First-principles data

With SevenNet-0 (machine-learned potential), we obtain for a neutral Mg-on-Au antisite in Mg2AuGaSe4 (I-42m) (32-atom cell, from the pure elements) a formation energy of -2.18 eV.
Calculations on In substituting for Sn (site 1 of 7) in Sn7Ge6Si3 (Pm) (1 in 14) with DFT (r2SCAN) yield an a of 6.003 angstrom, a lattice parameter b of 4.189 angstrom, a c of 17.26 angstrom, an average distance from the dopant site to its 4 nearest neighbors of 2.607 angstrom and a relative change in mean atomic volume of -0.278 %.
With BLYP, we obtain for the (001) surface of scandium niobium silicide ScNbSi (P4/nmm, tetragonal) (14.6 Å film) (remark: doubtful: it includes the strain energy of another functional's geometry) a surface energy of 0.98 J/m^2.
Calculations on the (100) surface of manganese iron silicide MnFeSi₂ (P2₁, monoclinic) (8.9 Å film) with hybrid DFT (HSE06) (remark: doubtful: it includes the strain energy of another functional's geometry) yield a surface energy of 1.32 J/m^2.
With DFT (r2SCAN), we obtain for As2 In6 N1 Sb3 (Cm, monoclinic) a D_calc of 5.832 g cm⁻³, an average nearest-neighbor distance of 2.539 angstrom, an a of 16.26 angstrom, a lattice parameter b of 4.325 angstrom, a c of 10.25 angstrom and a conventional unit cell angle β of 105.8 degrees.
With mBJ, we obtain for the point defect Ta_Zr in Mg-Zr-Ir-Al compound MgZrIrAl (F4̄3m, cubic) (1 in 8) (remark: doubtful) a total magnetic moment per cell of 0.285 μ_B and a maximum local spin moment of 0.020 μ_B.
Calculations on platinum with EAM (force field) yield a bulk modulus B_0 of 237 GPa. When it is measured, the bulk modulus is 278.3 GPa (300 K).
Calculations on the point defect Lu_Ta in tantalum tetratelluride (C2/c, monoclinic) (1 in 6) with hybrid DFT (HSE06) yield a calculated E_gap (HOMO-LUMO) of 0.000 eV.
With hybrid DFT (HSE06), we obtain for the point defect V_Al⁰ (4-fold site) in Al2 B3 In1 N6 (Cm, monoclinic) (36-atom cell) (remark: doubtful: the moment doesn't fit the electron count, so bands are partly filled on this k-mesh) a calculated widest gap in the density of states around E_F of 1.438 eV, a calculated E_gap (HOMO-LUMO) of 0.000 eV, a total magnetic moment per cell of 2 μ_B and a maximum local spin moment of 0.543 μ_B.
Calculations on a (101)-oriented film of Ta-Au compound TaAu (about 12 Å thick ({111} on the underlying cubic axes)) with GAM yield a calculated band gap E_g of 0.00 eV.
With MS0, we obtain for a (001)-oriented calcium metagermanate surface (C2/c, monoclinic) (10.7 Å film) an E_vac − E_CBM of 2.45 eV.
With r2SCAN+rVV10, we obtain for the point defect Ni_Pt (site 3 of 3) in Pt-Au compound Pt₅Au (P4/mmm, tetragonal) (1 in 20) a density of states N(E) averaged over approximately E_F ± 0.4 eV of 1.184 states/eV per atom, a spin polarization around the Fermi energy of -10.71 %, a total magnetic moment per cell of 3.975 μ_B and a maximum local spin moment of 1.131 μ_B.